First-principles data

Compound & Symmetry & Case & experiment & Functional & Remark & Result \\
\hline
La3Y6In9Bi2Te16 & P1 & middle pair & - & DFT (PBEsol) & doubtful & E_int of the pair (< 0 for attraction) 0.168 eV \\
Ag2SnTe3 & Cmc21, #36 & (110) surface plane, 20.2 Å slab & - & DFT-LDA & - & computed min. direct gap 0.272 eV \\
YLuO3 & R3c & (11-20) surface, 11.4 Å film & - & r2SCAN+D3(BJ) & - & IP 5.77 eV \\
Pb4S3Se & P2/m, #10 & neutral Se on the S site (site 1 of 3), supercell size: 32 atoms, reference: pure elements & - & r2SCAN+SOC & doubtful: it includes the strain energy of another functional's geometry & formation energy E_f 0.05 eV \\
Ta3Mn & P4/mmm, #123 & - & - & DFT (PBEsol) & - & density of states within about 0.2 eV of the Fermi energy 0.656 states/eV per atom; mean carrier speed at the Fermi energy 5.761 10⁵ m/s \\
Co2ZnSi & Fm-3m & (110) surface, 7.9 Å film & - & r2SCAN meta-GGA & - & density of states within about 0.2 eV of the Fermi energy 0.680 states/eV per atom \\
Pt4Cu2Al9 & P-1, #2 & neutral Cu on the Pt site (next to 8 Al, 1 Cu and 2 Pt), calculated in a cell of 30 atoms & - & r2SCAN meta-GGA & - & mean outward relaxation of the nearest neighbours around the defect -0.013 Å; maximum change in position of a host atom 0.059 Å \\
reidite (ZrSiO4) & I41/a & Sb substituting for Zr, 1 in 4 & undoped ZrSiO4 (amorphous): band gap = 6.0 eV & HSE06 hybrid DFT & - & computed widest DOS gap near the Fermi level E_F 2.414 eV; computed highest occupied to lowest unoccupied eigenvalue gap 0.477 eV; total magnetization of the cell 1 μB; highest spin moment of any atom 0.403 μB \\